First-principles data

We ran r²SCAN+rVV10 on the N-decorated V_S near the interface between amorphous SiO2 and monolayer MoS2 (at a depth of 1.5 Å in single-layer MoS2 from interface 1) (remark: one site in one model; a broken-symmetry spin state; not checked against measurements) and found that its binding energy with respect to atomic N (positive = exothermic binding), q = -1 → -1 is 6.57 eV and its binding energy (positive if bound) relative to a free N atom, Fermi level at the CBM of monolayer MoS2 is 6.57 eV.

When C on O's site next to Mg on Hf's site in monoclinic HfO2 in P21/c (charge 0, spin 1, on the O site with 3 Hf at a mean 2.08 Å, about C1 symmetry, nucleus: Hf with 6 O at 2.03 to 2.28 Å and 1 C at 2.47 Å, 2.47 Å from the atom with the most spin) is calculated with HSE06 (remark: the ground state is unsure; the isotropic part lacks core polarization), the isotropic hyperfine coupling constant of ¹⁷⁷Hf is 49.3 MHz and the axial part (A∥ − A_iso)/2 of the ¹⁷⁷Hf hyperfine tensor is 4.76 MHz.

When BH3* dissociation into BH2* + H* on the Rh(211) surface at an acac coverage of 1.7 nm⁻² (1.78 nm² cell, acac: acetylacetonate) is calculated with harmonic transition-state theory on optB88-vdW//rev-vdW-DF2 (remark: the same calculation in rev-vdW-DF2 missed its lab check on clean surfaces' barriers; an adsorbed state may be short-lived), the log10 of the reverse reaction rate per site in s⁻¹ at unit coverages and 300 °C is 8.5.

When an isolated [100] nanowire with a diameter of 0.74 nm, made of tantalum nitride in Fm-3m (18-atom Ta9N9 repeat unit) is calculated with PBEsol on rescaled r²SCAN geometries (remark: this method missed its lab check on elements' work functions), the Φ is 3.63 eV.

When an O atom (bonded to 4 Zn; 3.70 Å from the defect) at interstitial H (charge +1; as a hydroxyl; nearest metals Zn at 2.4 Å, Zn at 2.4 Å, Zn at 2.5 Å, In at 2.7 Å and Zn at 2.7 Å) in amorphous In-Zn oxide (In:Zn = 1:5) is calculated with r²SCAN (remark: such values missed their lab check; a learned potential made the glass), the ¹⁷O quadrupole coupling constant (C_Q) is 1.12 MHz and the quadrupolar asymmetry parameter η_Q is 0.57.

We ran transition-state theory on RPBE//r²SCAN+rVV10 on the reaction O-SiH2(NMe2)* + NH3 → O-SiH2(NH2)* + HNMe2 (co-reactant's ligand exchange; following O-H* + SiH2(NMe2)2 → O-SiH2(NMe2)* + HNMe2; the grafted Si is bonded to one O of the surface) on OH-terminated α-cristobalite SiO2(101) with 4.9 OH nm⁻² as single silanols (simulation cell of area 1.63 nm²) (remark: r2SCAN+rVV10 missed its lab check on barriers; a higher saddle may lie on the way) and found that its lg(r/s⁻¹) per vacant site for reaction from the gas phase at 100 °C and 1 Torr is -9.9, its lg(r/s⁻¹) per vacant site for reaction from the gas phase at 200 °C and 1 Torr is -7.8, its lg(r/s⁻¹) per vacant site for reaction from the gas phase at 300 °C and 1 Torr is -6.4, its lg(r/s⁻¹) per vacant site for reaction from the gas phase at 400 °C and 1 Torr is -5.4, its log10 of the first-order rate constant in s⁻¹ for barrier crossing from the adsorbed state at 100 °C is -3.3 and its log10 of the first-order rate constant in s⁻¹ for barrier crossing from the adsorbed state at 200 °C is -0.4.

When Rh on Ti's site in rutile TiO2 in P42/mnm (charge +2, spin 3/2, about C2 symmetry, nucleus: O with 3 Ti at 1.93 to 1.99 Å, 4.5 Å from the atom with the most spin, mean of 4 alike) is calculated with r²SCAN on HSE06 geometries (remark: the ground state is unsure; in a test radical the isotropic part was over 25% off the all-electron value), the ¹⁷O isotropic hyperfine coupling constant is -0.62 MHz and the anisotropic part b of the ¹⁷O hyperfine interaction (A∥ = a_iso + 2b) is -0.79 MHz.

We ran HSE06 on B on C's site next to interstitial C in C in Fd-3m (in its lowest form at each charge) and found that its relaxation volume ΔV_rel of the 0 charge state is 11.3 Å3, its lowest (most negative or least positive) strain derivative of the formation energy among defect orientations, (001) biaxial tension, q = 0 is -724 meV/%, its (dE_f/dε_∥)_max over orientations, (001) biaxial strain, tension positive, q = 0 is -338 meV/%, its dE_f/dε for uniaxial stress ∥ [110] (ε > 0 in tension, q = 0, min. over orientations) is -502 meV/% and its strain sensitivity of the defect formation energy under [110] uniaxial tensile stress, signed maximum over orientations (q = 0) is -148 meV/%.

When a Co dopant on an Y site in C-type yttrium oxide (charge -2, spin 1, on the Y site with 6 O at a mean 2.28 Å, about C1 symmetry, nucleus: O with 3 Y at 2.16 to 2.23 Å, 2.86 Å from the atom with the most spin) is calculated with DD-PBE0 on HSE06 geometries, the ¹⁷O isotropic hyperfine coupling constant is -3.60 MHz, the anisotropic part b of the ¹⁷O hyperfine interaction (A∥ = a_iso + 2b) is -1.56 MHz, the electric quadrupole interaction constant eQV_zz/h of O-17 is -0.78 MHz and the spin density integrated over the atom's Voronoi cell is 0.013 electrons.

We ran PBE0-D3(BJ)/SMD//B3LYP-D4 on HF-mediated Si–O bond scission in the SiO2 model cluster SiF3-OSi(OH)3 in water (4 additional explicit H₂O, etchant at 1 mol L⁻¹, associative reaction path) (remark: this method missed its lab check; the change with temperature is unreliable) and found that its log10 of the pseudo-first-order Eyring rate constant per bond in s⁻¹ at 80 °C and 1 mol/L etchant is 7.6.

We ran HSE06 on r²SCAN geometries on an In atom (bonded to 5 O; to 6 O without the defect; 2.58 Å from the defect) at an O vacancy holding one H (charge -1; as H on metal; the missing O was bonded to 4 In; nearest metals In at 2.0 Å, In at 2.2 Å, In at 2.4 Å, In at 2.6 Å and Ga at 3.4 Å) in amorphous In-Ga oxide (In:Ga = 2:1) (remark: such values missed their lab check, which had only other elements; a learned potential made the glass; it may ionize in a larger cell; metals trap two of the electrons, and in HSE06 such forms are almost never as stable as charge +1; includes a lasting rearrangement of the glass) and found that its ¹¹⁵In quadrupolar coupling constant C_Q is 350 MHz.

We ran HSE06-D3(BJ)//r²SCAN+rVV10 on the reaction Mn* + 2 Cl* + 2 CH3SH(g) → Mn vacancy + Mn(SCH3)2(g) + 2 HCl(g) at a top Mn atom (originally bonded to 5 Cl) on (10-14)-oriented MnCl2 surface (cell area 1.58 nm²) (remark: r2SCAN+rVV10 missed its lab check on which materials etch) and found that its ΔE_overall per atom removed is 4.48 eV.

When Sc- and H-doped o-HfO2 (Pca2₁), Sc on 6.25% of cation sites and H on 3.12% of anion sites (zero pressure, one Hf30Sc2O62H2 SQS) is calculated with HSE06, the ⟨ε^S⟩, static relative permittivity is 20.4, the long-axis (a) static dielectric constant, strain-clamped is 18.1, the ε_22^S (static) is 21.6 and the static k value along the polar c axis at fixed strain is 21.6.

We ran RPBE on a lone W adatom on two epitaxial Ag monolayers strained to the in-plane lattice of the underlying Ru(0001) (remark: not checked against measurements; the adatom is only metastable, as it can enter the surface; the search for paths was incomplete; a lower route may have been missed; a lower site may have been missed; the adatom is metastable, as it's lower once it enters or rearranges the surface; it may sink or react before it hops; the adatom is partly embedded, or the surface buckles under it; probably depends on the cell's size; the added element's arrangement is assumed) and found that its exchange diffusion barrier with a surface atom is 0.026 eV.

We ran HSE06 on Zn-on-Hf substitutional defect near the amorphous HfO2/amorphous InGa3Zn2O8 heterointerface (layer: amorphous HfO2, distance from interface 2: 0.9 Å, bonded atoms: 6 O) (remark: one site in one model; a metastable level; involves a charge at which the stack's own anions bond to each other; this method missed its lab check; includes rebonding) and found that its 1D configuration coordinate offset ΔQ, charge states 0/-1 is 8.1 amu^½ Å.

We ran optB88-vdW on rev-vdW-DF2 geometries on an ordered monolayer of the thiol C8H18S (R-SH → RS* + H*, R = octyl, H* on a surface anion) on clean α-Al2O3(1-102) surface (4.11 molecules/nm², 1 per cell) (remark: not checked against measurements) and found that its monolayer formation energy per molecule from the uncoated substrate and the vapor (negative values favorable) is -2.38 eV.

We ran r²SCAN on Mo diffusing by the vacancy mechanism in OsAl in Pm-3m (Al-substitutional, in a pair with V_Al, rich limits at Δμ_i = 0 or zero vacancy formation energy, whichever is reached first, without other compounds) (remark: this method missed its lab check; diffusion in real samples may be far faster) and found that its activation energy of diffusion with equilibrium vacancies, Os-rich is 7.35 eV and its activation energy of diffusion with equilibrium vacancies, Al-rich is 8.23 eV.

We ran r²SCAN ΔSCF on an In atom (with a share of the trapped electrons; neighbours O at 2.14, 2.22 and 2.29 Å; nearest metal In at 2.98 Å; 1.41 Å from the defect) at an O vacancy (charge 0; the missing O was bonded to 2 In and 1 Ga; nearest metals In at 1.4 Å, In at 2.3 Å, Ga at 2.4 Å, In at 3.1 Å and Zn at 3.2 Å) in amorphous InGaZnO4 generated with a cooling rate of 3 K/ps (remark: not checked against measurements; a learned potential made the glass) and found that its In 3d core-level binding energy shift relative to the In average in the defect-free film is -0.28 eV.

We ran rev-vdW-DF2 on the reaction Al(CH3CH(CH2)CH3)3Cl* + Ni(tmeda)Cl* → Ni(CH3CH(CH2)CH3)(tmeda)Cl* + Al(CH3CH(CH2)CH3)2Cl* on Al-terminated NiAl(100) (tmeda: tetramethylethylenediamine) (remark: this method puts whole depositions too far uphill) and found that its surface reaction energy ΔE, each adsorbate in its own cell is 2.16 eV.

When the reaction Mo((CH3)3CN)2(N(CH3)2)2* → Mo((CH3)3CN)2(CH3NCH2)(N(CH3)2)* + H* on Si-terminated tetragonal MoSi2(112) precovered with 2.4 N(CH3)2 per nm² (1.65 nm² cell) is calculated with r²SCAN+rVV10//rev-vdW-DF2 (remark: the same calculation in rev-vdW-DF2 missed its lab check on clean surfaces' barriers; it binds differently on the clean surface), the ΔΔE_TS (covered − clean, each vs. gas phase) is 1.21 eV.

We ran DD-r²SCAN on a Re dopant on a Sn site in rutile tin dioxide in P42/mnm (energetically preferred configuration in each charge state) (remark: the supercell may bias an open shell's anisotropy; not checked against measurements) and found that its formation energy sensitivity to equibiaxial tensile strain in the (001) plane for the defect with charge 0, ∂E_form/∂ε is 38 meV/% and its ∂E_form/∂ε for [100] uniaxial loading with free lateral relaxation, tensile strain positive, charge 0 is 7 meV/%.

When a Nb dopant on a Ga site in ordered Ga0.875Al0.125As in F-43m (alloy with ordered site occupancy, 4a crystallographic site with 4 adjacent arsenic atoms, 2.46 Å away on average) is calculated with DD-RSH-CAM, the 300 K emission peak width (FWHM) for capture of a CBM electron by the +1 charge state is 0.18 eV.

We ran r²SCAN+rVV10 on the band of the symmetric N-H stretch of hydrogen-bonded NH2 bonded to Si (one mode per cell) at the reacting site after the step N-H* + RuCp2 → N-Ru(C5H5)* + CpH on β-Si3N4(0001) with 6.0 NH2 and 6.0 NH per nm² (1.5 nm² cell) (remark: such values missed their lab check in r2SCAN+rVV10; the product may have lower forms; rough for a hydrogen-bonded group) and found that its anharmonic wavenumber ν̃_anh (Morse approximation) is 3283 cm⁻¹.

We ran r²SCAN ΔSCF on r²SCAN+rVV10 geometries on a surface Ga atom (bonded to 3 N, and to F of the adsorbate; 0.1 Å below the adsorbate-free surface's top heavy atom; Ga-N 1.83 to 1.93 Å, Ga-adsorbate F 2.04 Å) beside intact adsorbed SiF4 on bare GaN(10-10) (coverage 1.01 per nm²) (remark: its lab check passed, but had no case like this; partly dissociated, with a bond stretched by over 18%; its calibration, in a metal, may not carry over) and found that its Ga 2p3/2 BE (vs. E_vac of the adsorbate-free surface, one-point calibration to experiment) is 1122.16 eV.